| Crystal | Symmetry | System | Theory | Remark | (PF/τ)_max (300 K, abs(S) ≥ 100 μV/K) [×10¹⁰ W/(m K² s)] |
|---|---|---|---|---|---|
| orthorhombic Ge4TeSe3 | Pmn21, #31 | CB electrons | r2SCAN + spin-orbit coupling | The undoped crystal's own electrons and holes change the coefficient by 10 μV/K or more up to 10¹⁸ per cm³ at 600 K and up to 10¹⁹ at 900 K, and the second set's often at heavier doping and lower temperature too. Those values, of which some even have their sign reversed, hang on the gap, and on giving electrons and holes the same relaxation time. r2SCAN usually makes a gap too narrow. HSE06 gives these bands a gap of 0.81 eV | 10 |